| compound | space group | system | functional | remark | result |
|---|---|---|---|---|---|
| Zr2PbP | No. 194 | -1% biaxial strain in the (10-10) plane | DFT-r2SCAN | doubtful: the average over energy may be far from the value at the Fermi level itself, and can even change the other way | N(E) within ~0.2 eV of EF 0.714 states/eV per atom |
| Ir4Al5 | P-1 | - | BEEF-vdW | - | N(E) within ~0.2 eV of EF 0.278 states/eV per atom |
| GeSi6C3 | No. 160 | at 1.5 GPa | r²SCAN+rVV10 | doubtful: the cell's symmetry or starting geometry may have kept it from a lower structure | N(E) within ~0.2 eV of EF 0.278 states/eV per atom |
| MoMnIr6 | P-6m2 | - | DFT-HSE06 | not the ground state | N(E) within ~0.2 eV of EF 0.480 states/eV per atom; spin polarisation near the Fermi level 33.41 %; maximum atom-resolved spin moment 4.025 μB |
| A15 Mo3Al | No. 223 | +0.75% biaxial strain in the (111) plane | DFT-r2SCAN | doubtful: the average over energy may be far from the value at the Fermi level itself, and can even change the other way | N(E) within ~0.2 eV of EF 0.452 states/eV per atom |
| 1T-TiSe2 | P-3m1 | -0.75% uniaxial strain along [1-100] | vdW-DF | - | N(E) within ~0.2 eV of EF 0.281 states/eV per atom; Fermi-surface average of vF 2.823 10⁵ m/s; energy difference ΔE with respect to the unstrained lattice 0.455 meV/atom; stress along the uniaxial loading direction (positive for tension) -0.739 GPa |
| Ti2MnAu2CoAl2 | No. 115 | - | DFT-r2SCAN | doubtful | N(E) within ~0.2 eV of EF 0.492 states/eV per atom; spin polarisation near the Fermi level 15.86 %; maximum atom-resolved spin moment 2.371 μB |
| NiTa2Se6 | No. 12 | - | DFT-HSE06 | - | N(E) within ~0.2 eV of EF 0.144 states/eV per atom |
| AgZnBi | C2/m | - | DFT-HSE06 | - | N(E) within ~0.2 eV of EF 0.208 states/eV per atom |
| HfMnAuRh | No. 216 | on the lattice of HfMnIrRh | LAK | - | N(E) within ~0.2 eV of EF 0.539 states/eV per atom; Fermi-surface average of vF 6.353 10⁵ m/s; spin polarisation near the Fermi level -15.34 %; maximum atom-resolved spin moment 4.094 μB |
| Zr4TaN4 | I4/m | +2% biaxial strain in the (001) plane | BEEF-vdW | - | N(E) within ~0.2 eV of EF 0.368 states/eV per atom; energy difference ΔE with respect to the unstrained lattice 16.51 meV/atom; average in-plane normal stress (+ tensile, − compressive) 9.747 GPa |
| Ti5Co4Pt | No. 123 | - | DFT-PBEsol | - | N(E) within ~0.2 eV of EF 1.106 states/eV per atom; spin polarisation near the Fermi level 15.23 %; maximum atom-resolved spin moment 0.604 μB |
| ScNiBi2 | P4/nmm | - | PBEsol+SOC | - | N(E) within ~0.2 eV of EF 0.622 states/eV per atom |
| Mo3PtB4 | Pmmm | +1% uniaxial strain along [100] | WC | - | N(E) within ~0.2 eV of EF 0.488 states/eV per atom |
| TiNi2Si6 | No. 71 | - | WC | - | N(E) within ~0.2 eV of EF 0.437 states/eV per atom |
| CuSn6Sb2 | P-62m | - | SG4 | doubtful | N(E) within ~0.2 eV of EF 0.460 states/eV per atom |
| Mn2MoS4Se2 | No. 156 | - | r²SCAN+rVV10 | - | N(E) within ~0.2 eV of EF 0.250 states/eV per atom; spin polarisation near the Fermi level 90.77 %; maximum atom-resolved spin moment 3.376 μB |
| TaPdNi2 | P4/mmm | - | WC | - | N(E) within ~0.2 eV of EF 1.288 states/eV per atom; Fermi-surface average of vF 1.923 10⁵ m/s |
| Ni4Ag5Cu | No. 123 | - | DFT-HSE06 | - | N(E) within ~0.2 eV of EF 0.265 states/eV per atom; spin polarisation near the Fermi level -10.73 %; maximum atom-resolved spin moment 0.987 μB |
| V4N3 | No. 166 | on the lattice of Ti4N3 | r²SCAN-L | - | N(E) within ~0.2 eV of EF 0.752 states/eV per atom |
| RuCo2Ni2Al5 | No. 160 | - | HSEsol | - | N(E) within ~0.2 eV of EF 0.168 states/eV per atom; spin polarisation near the Fermi level 14.08 %; maximum atom-resolved spin moment 1.433 μB |
| Sr2Pt4Si3 | No. 119 | -3% biaxial strain in the (100) plane | r²SCAN-L | - | N(E) within ~0.2 eV of EF 0.593 states/eV per atom |
| AgAuNiSn | P3m1 | at 10 GPa | WC | - | N(E) within ~0.2 eV of EF 0.386 states/eV per atom |
| ScPtCuIn | No. 216 | - | r²SCAN+SOC | - | N(E) within ~0.2 eV of EF 0.471 states/eV per atom; Fermi-surface average of vF 5.592 10⁵ m/s |